Computed values

[Cu(HPO4)(H2O)4] species in an aqueous medium, square pyramidal, doublet, ligand bound by 1 phosphoryl O, protonated at phosphoryl O; ligand, in any protonation state: phosphate
functional: ωB97M-V/SMD//B3LYP-D4 with no outer waters
Wiberg bond order from Cu to the ligand's phosphoryl O: 0.27
lowest Wiberg index between copper and an aqua ligand: 0.07
max. WBI(Cu–OH2): 0.19

[Cu(H2P2O7)(H2O)5] species in an aqueous medium, octahedral, doublet, ligand bound by 1 phosphoryl O, protonated at phosphoryl O ×2; ligand, in any protonation state: pyrophosphate
functional: ωB97M-V/SMD//B3LYP-D4 with no outer waters
Wiberg bond order from Cu to the ligand's phosphoryl O: 0.22
lowest Wiberg index between copper and an aqua ligand: 0.06
max. WBI(Cu–OH2): 0.18